Crystal	Space group	System	Theory	Remark	⁹¹Zr isotropic hyperfine coupling constant [MHz]
baddeleyite (ZrO₂)	-	Cl replacing O, charge 0, spin 1/2, on the O site with 3 Zr at a mean 2.09 Å, about C1 symmetry, nucleus: Zr with 7 O at 2.06 to 2.28 Å, 3.12 Å from the atom with the most spin	DD-PBE0 on HSE06 geometries	hardly checked against measurements for such a metal; much of the isotropic part may be the PAW potential's error; the isotropic part is numerically unsure by about 3 MHz; the orbital term is left out, and may be large; the isotropic part lacks core polarization	32.0
monoclinic HfZrO₄	Pc, #7	H interstitial defect complexed with F replacing O, polar orthorhombic phase, Hf and Zr in alternate (001) planes, charge +1, spin 1/2, on the O site with 1 Hf and 2 Zr at a mean 2.11 Å, about C1 symmetry, nucleus: Zr with 7 O at 2.07 to 2.21 Å, 3.34 Å from the atom with the most spin	DD-PBE0 on HSE06 geometries	hardly checked against measurements for such a metal; this charge is never the stable one; much of the isotropic part may be the PAW potential's error; the isotropic part is numerically unsure by about 3 MHz; the orbital term is left out, and may be large; the isotropic part lacks core polarization	17.7